{"compound": "Sr2Au17", "space_group": "R-3m", "method": "r2SCAN+rVV10", "ΔH_f [eV per atom]": -0.28}
{"compound": "orthorhombic sodium erbium titanium oxide (NaErTi2O6)", "space_group": "Pmn21", "method": "DFT-r2SCAN", "ΔH_f [eV per atom]": -3.35}
{"compound": "monoclinic palladium boride (Pd5B)", "space_group": "P21/c", "method": "DFT-PBEsol", "ΔH_f [eV per atom]": -0.23}
{"compound": "orthorhombic ZnInAsSe", "space_group": "Pmn21", "method": "r2SCAN+rVV10", "ΔH_f [eV per atom]": -0.56}
{"compound": "orthorhombic La3SbO7", "space_group": "Cmcm", "method": "DFT-HSE06", "ΔH_f [eV per atom]": -2.99}
{"compound": "orthorhombic intermetallic Nb6Sn5", "space_group": "Immm", "method": "DFT-r2SCAN", "ΔH_f [eV per atom]": -0.18}
{"compound": "orthorhombic intermetallic Mg2Ag3Zn", "space_group": "Cmmm", "system": "nonmagnetic calculation", "method": "DFT-r2SCAN", "ΔH_f [eV per atom]": -0.16}
{"compound": "Pt3Ge", "space_group": "I4/mcm", "method": "DFT-r2SCAN", "ΔH_f [eV per atom]": -0.31}
{"compound": "cubic lutetium bismuth oxide (LuBi3O6)", "space_group": "Ia-3", "method": "DFT-r2SCAN", "ΔH_f [eV per atom]": -1.83}
{"compound": "Cu6Hg3Sb4S12", "space_group": "R3", "method": "DFT-r2SCAN", "ΔH_f [eV per atom]": -0.29}
{"compound": "tetragonal intermetallic Fe5Al4", "space_group": "I4/mmm", "method": "DFT-r2SCAN", "ΔH_f [eV per atom]": -0.17}
{"compound": "monoclinic Cu5Zn4Te3O18", "space_group": "C2/c", "method": "DFT-r2SCAN", "ΔH_f [eV per atom]": -1.11}